First-principles data

With MS-PBEl, we obtain for Y2Pd5SiGe [P4mm] (remark: doubtful: it includes the strain energy of another functional's geometry) a ΔE$_{mix}$ vs. P4/mmm Y$_2$Pd$_5$Si$_2$ and P4/mmm Y$_2$Pd$_5$Ge$_2$ of 0.795 meV atom⁻¹.